DFT (PBEsol) predicts that Al5P2As3 in I-4m2 has a minimum optical phonon frequency ω_min at the Γ point (imaginary modes negative) of 74.43 cm-1, a one-third of the trace of the high-frequency dielectric tensor of 9.009 and a n_∞ (orientational average) of 3.002.
DFT (PBEsol) predicts that Zn₅CdTe₅Se in Cm has a formation energy of -0.41 eV/atom.
GW (G0W0 from r2SCAN) predicts that BaMg₂O₃ in Immm has a calculated electronic band gap of 5.11 eV.
DFT (PBEsol) predicts that K2CaZrS4 in P2/m (remark: without LO-TO splitting) has a highest optical phonon frequency at Γ of 305 cm-1.
PET-MAD-S 1.6 (machine-learned potential) predicts that MgAu₂ZnGa in P3m1 has an elastic stiffness constant C44 of 7.78 GPa, a ν_VRH of 0.388, an isotropic aggregate V_P of 3.314 km s⁻¹, a transverse acoustic velocity v_T in polycrystalline form of 1.419 km s⁻¹ and an elastic Debye temperature θ_D of 181.3 K.
r2SCAN meta-GGA gives Al₂NP in R3m (on the lattice of Ga2NP) a minimum optical phonon frequency ω_min at the Γ point (imaginary modes negative) of 91.67 cm-1.
MACE-MPA-0 (machine-learned potential) gives LaNiPdAs₂ in I4̄m2 (+0.5% biaxial strain in the (110) plane) a minimum optical phonon frequency ω_min at the Γ point (imaginary modes negative) of -35.20 cm-1.
HISS gives SnGe₇Si₄ in P3m1 a calculated electronic band gap of 0.55 eV.
HSE06 hybrid DFT predicts that Ir4NiSi2 in R-3m (remark: without LO-TO splitting) has a highest optical phonon frequency at Γ of 366 cm-1.
r2SCAN+SOC predicts that RhAsSe in P213 has a formation energy of -0.67 eV/atom.
r2SCAN+SOC predicts that K3In2Br5 in I4/mmm has an average electron effective mass of 0.36 m0.
DFT-LDA predicts that Ti6Nb4CoPd in I4/mmm has an atomic volume of 15.4 Å3/atom.
PET-MAD-S 1.6 (machine-learned potential) predicts that YGaO₃ in R32 has an atomic volume of 12.1 Å3/atom.
r2SCAN+D3(BJ) predicts that BeAuVO₄ in I4̄ (remark: without LO-TO splitting) has a highest optical phonon frequency at Γ of 882 cm-1.
DFT (PBEsol) predicts that NbV₅ in Cmmm has a minimum optical phonon frequency ω_min at the Γ point (imaginary modes negative) of 138.2 cm-1, an electron-phonon coupling parameter of 1.342 and an electron mean free path at room temperature of 1.534 nm.
WC gives Mg₅CdS₆ in C2/m a calculated electronic band gap of 1.98 eV.